When InCu4Pd5 in P4/mmm, tetragonal is calculated with r2SCAN, the elastic constant (C11) is 186 GPa, the elastic constant (C12) is 157 GPa, the elastic constant (C13) is 148 GPa, the elastic constant (C33) is 210 GPa, the elastic constant (C44) is 90.8 GPa and the elastic constant (C66) is 96.9 GPa.
We ran r2SCAN on YMgNi2 in Amm2 and found that its wavelength (dip in reflectance) is 460 nm and its reflectance (dip in reflectance) is 51 %.
We ran r2SCAN shifted to the HSE06 gap on TlTiO5P in Pnna, orthorhombic and found that its refractive index at long wavelengths is 2.04, its electronic permittivity is 4.16, its refractive index at 589 nm is 2.11, its birefringence at long wavelengths is 0.062, its birefringence at 589 nm is 0.079 and its Abbe number is 19.
When Sr2YPd4Sn3 in P-4m2 is calculated with r2SCAN, the nearest neighbours (Pd–Sn) is 2.64 Å, the nearest neighbours (Y–Pd) is 2.83 Å and the nearest neighbours (Sr–Pd) is 3.46 Å.
When Zn2Ag3F7 in I4/mmm, tetragonal is calculated with r2SCAN, the bulk modulus is 86 GPa.
We ran r2SCAN+rVV10 on TcLi2CsBr8 in P-1, triclinic and found that its nearest neighbours (Tc–Br) is 2.48 Å, its nearest neighbours (Li–Br) is 2.60 Å and its nearest neighbours (Cs–Br) is 3.50 Å.
We ran r2SCAN on ZnPt4 in I4/m, tetragonal and found that its mean Bader basin volume (Pt) is 16.2 Å³ and its mean Bader basin volume (Zn) is 9.9 Å³.
When Y6Ge2PS3 in C2/m is calculated with r2SCAN, the elastic constant (C11) is 178 GPa, the elastic constant (C12) is 32.7 GPa, the elastic constant (C13) is 31.5 GPa, the elastic constant (C22) is 151 GPa, the elastic constant (C23) is 61.7 GPa and the elastic constant (C33) is 151 GPa.
We ran r2SCAN+U shifted to the HSE06 gap on GaInNiF6 in P312, trigonal and found that its refractive index at 589 nm (across c) is 1.65 and its refractive index at 589 nm (along c) is 1.63.
When PdPt6Al in P4/mmm is calculated with r2SCAN, the mean interband ε2 from 800 to 2500 nm is 59.
When Mg6CuIn2 in P-62m is calculated with r2SCAN, the colour CIELAB (L*) is 92, the colour CIELAB (a*) is 1, the colour CIELAB (b*) is 0.00 and the colour CIELAB (C*) is 1.
When Sn2Ni4Sc3Si2 in Immm, orthorhombic is calculated with r2SCAN, the bulk modulus is 125 GPa.
We ran r2SCAN on RuCaP in P4/nmm, tetragonal and found that its mean Bader basin volume (Ca) is 14.8 Å³, its mean Bader basin volume (Ru) is 16.8 Å³ and its mean Bader basin volume (P) is 23.8 Å³.
When NiSmSb2 in P4/nmm, tetragonal is calculated with r2SCAN, the field gradient Vzz (Ni) is 0.87 ×10²¹ V/m², the field gradient's asymmetry (Ni) is 0.00, the quadrupole coupling size (Ni) is 3.40 MHz and the highest NQR line (Ni) is 1.70 MHz.
When InLaGeS4 in P2_1, monoclinic is calculated with r2SCAN+rVV10, the elastic constant (C46) is 0.3 GPa.
We ran r2SCAN+rVV10 on BaTiSe2S in P4/mmm and found that its volume is 24.4 Å³/atom.
We ran r2SCAN on In4Ag15Sb in P4/mmm, tetragonal and found that its states at Fermi level with spin-orbit coupling is 0.27 per eV per atom.
When IrRhLa in Imma, orthorhombic is calculated with r2SCAN, the electrons per atom (filled shells, Ir 5d) is 7.9 and the band centre from the Fermi level (filled shells, Ir 5d) is -2.61 eV.
When UBaKCl6 in P-31c, trigonal is calculated with r2SCAN+U, the electrons per atom (filled shells, K 3p) is 6.0, the band centre from the valence band top (filled shells, K 3p) is -14.24 eV, the electrons per atom (filled shells, Ba 5p) is 6.0, the band centre from the valence band top (filled shells, Ba 5p) is -13.52 eV, the electrons per atom (filled shells, U 6d) is 1.6 and the electrons per atom (filled shells, U 5f) is 3.2.
We ran r2SCAN on Ni5Cr in P-62m, hexagonal and found that its unscreened plasma energy of free electrons is 3.18 eV, its least unscreened plasma energy over polarisations is 2.84 eV, its plasmonic quality −ε1/ε2 at 633 nm is 0.49, its sunlight absorbed by an opaque piece is 32 %, its daylight through a 10 nm film is 20 % and its width of hyperbolic range is 0.00 eV.
When BiK3P2S8 in P2_12_12_1, orthorhombic is calculated with r2SCAN shifted to the HSE06 gap+SOC, the refractive index at 589 nm (along a) is 2.41, the refractive index at 589 nm (along b) is 2.37 and the refractive index at 589 nm (along c) is 2.49.
We ran r2SCAN on AgPd6Rh in P4/mmm, tetragonal and found that its permittivity at 633 nm (ε1) is -17 and its permittivity at 633 nm (ε2) is 22.
When Ti2YLaO6 in Pmc2_1, orthorhombic is calculated with r2SCAN+U, the volume is 12.2 Å³/atom.
We ran r2SCAN on Rb3TlBe2F8 in P-3m1 and found that its field gradient Vzz (Tl) is -10.5 ×10²¹ V/m², its field gradient's asymmetry (Tl) is 0.00, its field gradient Vzz (Be) is -0.166 ×10²¹ V/m², its field gradient's asymmetry (Be) is 0.00, its quadrupole coupling size (Be) is 0.212 MHz and its highest NQR line (Be) is 0.106 MHz.
When Zr4Co3Rh in R-3m is calculated with r2SCAN, the mean Bader charge (Zr) is 1.41 e, the mean Bader charge (Co) is -1.23 e and the mean Bader charge (Rh) is -1.95 e.
We ran HSE06 on Ni3(BO3)2 in Pnnm and found that its calculated least direct gap is 5.00 eV.
We ran r2SCAN on La2GeSi in Pmc21 and found that its states at the Fermi level is 0.72 per eV per atom.
When Ta2VRu3 in Pmma is calculated with r2SCAN, the net moment is 0.02 μB/atom.
When CaBi7Ti6O24 in P1 is calculated with r2SCAN, the mean Bader charge (Ca) is 1.61 e, the mean Bader charge (Bi) is 2.02 e, the mean Bader charge (Ti) is 2.31 e and the mean Bader charge (O) is -1.23 e.
We ran r2SCAN on PdNb4Ta3 in Pmmm, orthorhombic and found that its energy of formation is -0.06 eV/atom.
When Ti4Sb2N in I4/mmm, tetragonal is calculated with r2SCAN, the nearest neighbours (Ti–N) is 2.08 Å and the nearest neighbours (Ti–Sb) is 2.86 Å.
When CdNd2Ge2 in P4/mbm, tetragonal is calculated with r2SCAN, the energy of formation is -0.82 eV/atom.